Computed values

alpha-quartz silica (space group P3221), substitutional Zn on the Si site, charge -1, spin 1/2, about C2 symmetry, nucleus: O with 2 Si at 1.61 to 1.63 Å, 2.56 Å from the atom with the most spin, mean of 2 alike by r²SCAN on HSE06 geometries (remark: in a test radical the isotropic part was over 25% off the all-electron value) => a_iso(¹⁷O) -0.27 MHz, A_dip(¹⁷O) (A∥ = A_iso + 2A_dip) -1.59 MHz
amorphous indium gallium zinc oxide with an atomic ratio of In:Ga:Zn = 3:1:1, Ga atom (bonded to 4 O; 2.72 Å from the defect) at an O vacancy (charge +2; the missing O was bonded to 2 In, 1 Ga and 1 Zn; nearest metals Zn at 2.1 Å, In at 2.5 Å, In at 2.5 Å, Ga at 2.7 Å and In at 3.5 Å) by r²SCAN (remark: not checked against measurements; a learned potential made the glass; includes a lasting rearrangement of the glass; without the cell's charged background, about 0.2 eV higher per unit of positive charge; with the core hole its sign may differ) => Ga 1s XPS binding energy shift (initial-state approximation) referenced to the mean of all Ga sites in the defect-free film -0.03 eV, initial-state Ga 1s core-level binding energy shift relative to the same atom in the defect-free structure 0.10 eV
the product complex of the gas-phase protolysis Pt(CH2CHCH2)2 + N2H4 → Pt(CH2CHCH2)(NH2NH) + CH3CHCH2, singlet by ωB97M-V//ωB97X-D3(BJ) (remark: not checked against measurements) => H_rel (298 K, separated reactants as zero) 2.4 kJ/mol
gas-phase dissociative ionization e⁻ + AsCl2(NHtBu) → AsCl2 + NHtBu⁺ (rearranged) + 2 e⁻ by r²SCAN-D4//ωB97X-D3(BJ) (remark: not checked against measurements) => thermochemical threshold at 0 K 7.65 eV
W (110), bare, inhibitor layer of octylphosphonic acid (bound by OctPO3H2 → PC8H18O3* + ½ H2), lateral cell area: 1.48 nm² by r²SCAN+rVV10 (remark: this method missed its lab check on layers' densities and losses) => incremental reaction energy per molecule from 0 to 0.7 molecules per nm² -3.37 eV, incremental reaction energy per molecule from 0.7 to 1.3 molecules per nm² -3.56 eV, incremental reaction energy per molecule from 1.3 to 2 molecules per nm² -3.07 eV, incremental reaction energy per molecule from 2 to 2.7 molecules per nm² -2.81 eV, incremental reaction energy per molecule from 2.7 to 3.4 molecules per nm² -3.65 eV, incremental reaction energy per molecule from 3.4 to 4 molecules per nm² -4.37 eV
InGaZnO4 (amorphous, quench rate = 3 K/ps), Ga atom (bonded to 5 O; 1.66 Å from the defect) at an O vacancy (charge +2; the missing O was bonded to 3 Ga; nearest metals Ga at 1.7 Å, Ga at 2.1 Å, Ga at 2.7 Å, Ga at 2.7 Å and In at 3.3 Å) by LAK on r²SCAN geometries (remark: such values missed their lab check; a learned potential made the glass; includes a lasting rearrangement of the glass) => ⁷¹Ga quadrupolar coupling constant C_Q -10.8 MHz
m-hafnia, substitutional Ir on the Hf site, total magnetization (μB): 0 for q = +1, 1 for q = 0 by HISS (remark: the spin is unsure) => generalized coordinate change ΔQ, charge states +1/0 4.16 amu^½ Å, largest atomic displacement between the +1 and 0 charge states 0.44 Å
hydroxylated α-Al2O3(0001) surface (15.3 bridging OH nm⁻²), reaction O-H* + Hf(NEtMe)4 → O-Hf(NEtMe)3* + HNEtMe (first ligand exchange), 1.37 nm² slab cell by r²SCAN+rVV10 (remark: not checked against measurements; other bonds change too) => E(separated products) − E(separated reactants) -1.78 eV
CdI2-type titanium ditelluride, r2SCAN-optimized geometry by LAK (remark: without dispersion, so weakly bound layers or chains may lie too far apart; the lattice has imaginary phonons at 295 K in one or more functionals) => ballistic conductance per unit area across the (0001) plane 0.0691 ×10¹⁵ S/m², ballistic conductance per unit area across the (10-10) plane 0.235 ×10¹⁵ S/m², ballistic conductance per unit area across the (11-20) plane 0.240 ×10¹⁵ S/m², ballistic conductance per unit area across the (10-11) plane 0.217 ×10¹⁵ S/m²
2nd intermediate in In-O cleavage with HF2⁻(aq) as the etching species and the In(OH)2(H2O)-OIn(OH)2(H2O) cluster standing in for In2O3, 3 further explicit waters, etchant at 1 mol/L, a path on which the metal first binds the new group; at this point: with the bond whole and a new group other than water on the metal by B3LYP-D4/C-PCM => internuclear distance of the scissile In–O bond to the leaving group 2.187 Å
clean TiN(100) surface, ordered monolayer of the phosphonic acid C6H7O3P (R-PO(OH)2 → RPO3* + H2, R = phenyl), 3.74 × 10¹⁴ molecules/cm², 1 per cell by rev-vdW-DF2 (remark: this kind of calculation missed its lab check; such tilts were far too large) => inclination of the molecular tails to the surface normal 1 degrees
gas-phase reaction BeF2⁻ → BeF + F⁻ by ωB97M-V//ωB97X-D3(BJ) (remark: not checked against measurements; the ion is at best metastable) => dissociation energy at 0 K 3.77 eV
CH2CH2CH2C adsorbed on Ir(111) by RPBE//rev-vdW-DF2 (remark: the same calculation in rev-vdW-DF2 missed its lab check) => E_form using CH4 gas and H2 gas as references 3.72 eV
orthorhombic Rh3 Sn5 Y2 (space group Cmc21), crystal structure from r2SCAN, cell edges a, c, b in order of increasing length by r²SCAN + Boltzmann transport with a constant relaxation time (remark: this method missed its lab check on Hall coefficients for a constant mean free path; so anisotropic that a polycrystal's value can lie far from the mean) => ordinary R_H (B ∥ a, B → 0, 295 K) 8.15 ×10⁻¹⁰ m³/C, ordinary low-field Hall coefficient R_H for B ∥ b at 295 K (negative for electrons) 3.34 ×10⁻¹⁰ m³/C, ordinary weak-field Hall coefficient at 295 K with the field along the c axis (negative for electron-like carriers) 6.72 ×10⁻¹⁰ m³/C, direction-averaged ordinary low-field Hall coefficient R_H at 295 K (negative for electrons) 6.07 ×10⁻¹⁰ m³/C
a-In2O3, In atom (bonded to 6 O at 2.08 to 2.38 Å), non-defective cell, melt-quench realization 3 by LAK on r²SCAN geometries (remark: such values missed their lab check, which had only other elements; a learned potential made the glass) => nuclear quadrupole interaction constant C_Q(¹¹⁵In) -120 MHz
amorphous Hf2Si2O5N2, reaction Si-O + H2O → Si-OH + H-O of one molecule with one Si-O bond, at one 1.59 Å bond picked as typical, with the attacked Si bonded to 3 O and 1 N, and the leaving O to 2 Si at an angle of 171° to the bond by rev-vdW-DF2 on r²SCAN+rVV10 geometries (remark: not checked against measurements; a learned potential made the glass; other bonds change too; the search is unsure in glasses with a metal) => pre-reaction complex (PRC) formation energy from the free gas molecule and the empty glass host -1.63 eV
gas-phase ion-pair formation e⁻ + InMe3(NMe3) → InMe3⁻ + NMe3⁺ + e⁻ by ωB97M-V//ωB97X-D3(BJ) (remark: not checked against measurements) => thermochemical threshold at 0 K 8.36 eV
3C-SiC (space group F-43m), Al on Si's site next to B on Si's site, 3C polytype, charge 0, Cs symmetry, atom: the defect's B, with 3 C as neighbours by r²SCAN => largest wavenumber from the one-atom partial Hessian (rest of the lattice frozen) 733 cm-1, middle principal Einstein frequency of the atom with the rest of the lattice held fixed 703 cm-1, ν̃_E (softest axis, all other atoms fixed) 499 cm-1
AlN(10-10) with NH2 on every surface Al and H on every surface N, one per atom, reaction N-AlMe2* + NH3 → N-AlMe(NH2)* + CH4 (co-reactant's ligand exchange; following N-H* + AlMe3 → N-AlMe2* + CH4; the grafted Al is bonded to one N and one NH2 of the surface), 0.93 nm² slab cell by HSE06-D3(BJ)//r²SCAN+rVV10 (remark: r2SCAN+rVV10 missed its lab check on barriers; a higher saddle may lie on the way) => activation energy from the adsorbed state 1.72 eV, transition-state energy relative to the separated reactants 1.34 eV, barrier for the back reaction of the adsorbed products 1.97 eV
interstitial N segregant at a Σ9 symmetric tilt grain boundary in BCC Mo (boundary plane (114), tilt axis [1-10]), coverage of 1 N per 0.21 nm² of grain boundary, strained in tension perpendicular to the boundary at 0 K without Poisson contraction, 36-site bicrystal supercell with a smallest lateral dimension of 4.5 Å and boundaries separated by 14 Å by PBEsol (remark: not checked against measurements; too small to tell from the scatter between runs) => relative change in ideal tensile strength σ_max from the clean-boundary value 0.3 %
rutile TiO2 (space group P42/mnm), interstitial H next to interstitial H, charge 0, spin 1, about C1 symmetry, nucleus: O with 3 Ti at 1.89 to 2.04 Å and 1 H at 2.02 Å, 5.73 Å from the atom with the most spin by PBEsol on HSE06 geometries => a_iso(¹⁷O) 1.84 MHz, A_dip(¹⁷O) (A∥ = A_iso + 2A_dip) -0.90 MHz, C_Q(¹⁷O) -1.12 MHz, net unpaired spin inside the atomic Voronoi polyhedron 0.011 electrons
gas-phase reaction GaMe3 → GaMe2 + Me by ωB97M-V//PBE0-D3(BJ) (remark: not checked against measurements) => bond dissociation energy at 298 K (as an enthalpy) 317.3 kJ/mol, ΔG (298 K, 1 bar) 271 kJ/mol, ΔG (500 K, 1 bar) 239 kJ/mol, ΔG (700 K, 1 bar) 206 kJ/mol
amorphous SiO2 film on amorphous InGaZnO4, O atom (bonded to 1 Si at 1.61 Å, 1 In at 2.02 Å and 1 Zn at 2.30 Å; 2.6 Å from the defect's centre; 0.5 Å into the amorphous SiO2 from the interface) at an O vacancy with added F (charge +1; 2.1 Å into the amorphous SiO2 from the interface) in a stack by HSE06 ΔSCF (remark: atoms' shifts narrowly missed their lab check; one small model of the interface; includes a wider rearrangement of the stack; atoms move off their sites) => change in the same atom's O 1s binding energy on introducing the defect 1.19 eV
surface reaction CH3C(C)CHCCH2_ads → CH3C(C)CH_ads + CH2C_ads over Ru(0001) by RPBE//rev-vdW-DF2 => activation energy from the adsorbed reactant 0.67 eV